Simulation summary

hydrolysis of the Si–Sn bond in the SiGeSn cluster model SiH3-SnH3 by H2O in aqueous solution, direct pathway with no adduct intermediate, in pure water, 3 extra water molecules treated explicitly by DLPNO-CCSD(T)/CBS//B3LYP-D4 plus ωB97M-V/SMD solvation (remark: this method missed its lab check; the change with temperature is unreliable) => log10 of the Eyring rate per bond in s⁻¹ (80 °C, in pure water) -0.7, log10 of the Eyring rate per bond in s⁻¹ (160 °C, in pure water) 0.6
gas-phase dissociative electron attachment e⁻ + MoCp(OH) → Mo(OH) + Cp⁻ by CCSD(T)//ωB97X-D3(BJ) (remark: not checked against measurements; some of this molecule's thresholds have a large triples correction) => thermochemical threshold energy at 0 K 2.44 eV
gaseous BCpCl2, name: dichloro(cyclopentadienyl)borane by ωB97M-V without VV10//ωB97X-D3(BJ) (remark: not checked against measurements) => mean static electronic polarizability 14.4 Å³
CH3CH2CHCH2* dissociation to CH3CHCHCH2* + H* at the (211) surface of iridium by r2SCAN+rVV10//rev-vdW-DF2 (remark: the same calculation in rev-vdW-DF2 missed its lab check) => activation barrier from the adsorbed reactant 0.05 eV, energy of the transition state relative to the gas-phase reactant -2.39 eV
otherwise clean Si(001)-2×1 with one P atom in the nearest like top site not bonded to the site, reaction SiH3* → SiH2* + H* (decomposition of an adsorbed fragment; the group's H moves to a surface Si atom that is three or more bonds from its site, and its Si atom bonds to a surface Si atom that is two bonds from its site) at the two atoms of one dimer (Si-SiH3 and Si-H), 2.36 nm² simulation cell by RPBE//r2SCAN+rVV10 (remark: r2SCAN+rVV10 missed its lab check on barriers; a bare dimer is flat rather than buckled in some state) => activation barrier 1.34 eV, reverse barrier 1.59 eV
orthorhombic ZrSi2(130) in Cmcm, orthorhombic, outer planes as cut: Si/Zr/Si/Si at depths of 0.0/0.1/0.3/1.7 Å, axes: 3.7 × 14.8 × 3.7 Å by optB88-vdW//rev-vdW-DF2 (remark: not checked against measurements) => work function 3.87 eV [measured: ZrSi2 (Cmcm): work function 3.8 eV (298 K)]
the gas-phase dissociative ionization e⁻ + RuHF → RuH⁺ + F + 2 e⁻ by r2SCAN-D4//ωB97X-D3(BJ) (remark: not checked against measurements; a ground state's spin is unsure) => thermochemical threshold energy at 0 K 12.86 eV
amorphous In-Ga-Zn oxide (In:Ga:Zn = 2:3:1), O atom (bonded to 1 In and 3 Ga at 1.94 to 2.20 Å), defect-free, quenched sample 2 by r2SCAN with semicore states (remark: such values missed their lab check; a learned potential made the glass) => quadrupole coupling C_Q of ¹⁷O 2.16 MHz
Co at the Σ9 (114)[1-10] symmetric tilt grain boundary in bcc W, most stable interstitial site, one solute atom per 0.85 nm² by r²SCAN (remark: this method missed its lab check) => segregation energy from a substitutional site in bulk W (negative if bound) -1.10 eV
clean TiN(100), MoOCl4 adsorbed on a full inhibitor layer of butanal (bound by butanal → C4H7O* + ½ H2; 5.6 per nm²), 1.78 nm² periodic slab model by optB88-vdW//r2SCAN+rVV10 (remark: not checked against measurements; the adsorbed precursor is ionized, so this holds only at about one per cell) => molecular adsorption energy (negative if bound) -1.71 eV
Mo(CH2CHCH2)Cp(CO)2 adsorbed on Mo(110) by RPBE//rev-vdW-DF2 (remark: the same calculation in rev-vdW-DF2 missed its lab check on binding energies) => harmonic free energy of adsorption at 10 Pa (200 °C) -0.87 eV, harmonic free energy of adsorption at 10 Pa (300 °C) -0.53 eV, harmonic free energy of adsorption at 10 Pa (400 °C) -0.19 eV
beryllium-doped Hf0.5Zr0.5O2 in the polar Pca2_1 phase, Be on 3.12% of cation sites with compensating V_O on 1.56% of O sites, (111) film, 0% biaxial strain, one Zr16Hf15BeO63 SQS by r2SCAN+rVV10 (remark: not checked against measurements) => mean static permittivity (at fixed strain) 22.6, static permittivity normal to the film (at fixed strain) 23.1, mean optical permittivity 4.81, static permittivity along the long axis a (at fixed strain) 19.5, static permittivity along b (at fixed strain) 24.3, static permittivity along the polar axis c (at fixed strain) 24.1